Co substituting for Ni at the Σ5 (310)[001] symmetric tilt grain boundary in CsCl-type NiAl, 3.86 solute atoms per nm² / PBEsol + Landauer transport (remark: the same calculation in r2SCAN missed its lab check on pure metals' clean boundaries; the solute hardly binds there; the solute's site lies off the boundary plane; what a magnetic solute adds depends strongly on the functional; the functionals differ on the solute's moment; may not be converged; its magnetic state is unsure) / specific resistance of one spin channel alone (spin up): 1.28 fΩ m² / specific resistance of one spin channel alone (spin down): 1.45 fΩ m²
Mn at the Σ9 (221)[1-10] symmetric tilt grain boundary in fcc Cu, solute in place of Cu, solute density per area 2.61 nm⁻² / PBEsol + Landauer transport (remark: the same calculation in r2SCAN missed its lab check on pure metals' clean boundaries; the functionals differ widely on the added resistance; what a magnetic solute adds depends strongly on the functional; may not be converged) / specific resistance of one spin channel alone (spin up): 0.508 fΩ m² / specific resistance of one spin channel alone (spin down): 0.773 fΩ m²